Calculated properties

| Compound | System | Method | Remark | α_iso (static, electronic) [Å³] |
|---|---|---|---|---|
| gaseous TeCl(OMe) | name: chloro(methoxo)tellurium | ωB97M-V without VV10//ωB97X-D3(BJ) | not checked against measurements | 10.6 |
| gaseous ZnMe(NiPr2) | name: (diisopropylamido)(methyl)zinc | ωB97M-V without VV10//ωB97X-D3(BJ) | not checked against measurements | 18.3 |